First-principles data

Formula	Functional	Nearest-neighbour C_ads–Ru_surf distance [Å]	Largest C-C bond length inside the adsorbate [Å]	r_max(C–H), adsorbate-internal bonds [Å]
CHCHCHC adsorbed on Ru(0001)	rev-vdW-DF2	1.99	1.46	1.14